- CuMg4Ba [No. 51]: r2SCAN meta-GGA density of states at the Fermi level 0.65 per eV per atom
- Pd4Mg3Sr2 [No. 64]: r2SCAN meta-GGA density of states at the Fermi level 0.33 per eV per atom
- In2VHf3C2 [No. 156]: r2SCAN meta-GGA density of states at the Fermi level 0.33 per eV per atom
- Au6AgGe [No. 123]: r2SCAN meta-GGA density of states at the Fermi level 0.31 per eV per atom
- FeMnTa6 [No. 139]: r2SCAN meta-GGA density of states at the Fermi level 0.55 per eV per atom
- Zn5FeHf6 [No. 71]: r2SCAN meta-GGA density of states at the Fermi level 0.51 per eV per atom
- Al6Ni5 [No. 71]: r2SCAN meta-GGA density of states at the Fermi level 0.41 per eV per atom
- SnRu3Sc4 [No. 166]: r2SCAN meta-GGA density of states at the Fermi level 0.44 per eV per atom
- Ir3CoLa2As4 [No. 115]: r2SCAN meta-GGA density of states at the Fermi level 0.44 per eV per atom
- TaSnTe2 [No. 187]: r2SCAN+rVV10 density of states at the Fermi level 0.54 per eV per atom
- NbTi3 [No. 194]: r2SCAN meta-GGA density of states at the Fermi level 1.66 per eV per atom
- Rh3PrC [No. 221]: r2SCAN meta-GGA density of states at the Fermi level 0.14 per eV per atom
- LaCa6Te8 [No. 225]: r2SCAN+rVV10 density of states at the Fermi level 0.51 per eV per atom
- GaIn3Pt12 [No. 123]: r2SCAN meta-GGA density of states at the Fermi level 0.76 per eV per atom
- IrRhVTa [No. 119]: r2SCAN meta-GGA density of states at the Fermi level 0.58 per eV per atom
- Fe8Mo3W [No. 160]: r2SCAN meta-GGA density of states at the Fermi level 0.99 per eV per atom
- W3Ga [Pm-3n]: r2SCAN meta-GGA density of states at the Fermi level 0.36 per eV per atom
- MnMo3V6 [No. 11]: r2SCAN meta-GGA density of states at the Fermi level 0.81 per eV per atom
- Ga2ZnCu6 [No. 12]: r2SCAN meta-GGA density of states at the Fermi level 0.26 per eV per atom
- PtRhMnTi [No. 216]: r2SCAN meta-GGA density of states at the Fermi level 0.71 per eV per atom
- KV2P4O14 [No. 2]: r2SCAN+U density of states at the Fermi level 0.13 per eV per atom
- In5AgSc6 [No. 65]: r2SCAN meta-GGA density of states at the Fermi level 0.54 per eV per atom
- CoFe3Ti4 [No. 47]: r2SCAN meta-GGA density of states at the Fermi level 0.44 per eV per atom
- Al4PtIrCa2 [No. 38]: r2SCAN meta-GGA density of states at the Fermi level 0.44 per eV per atom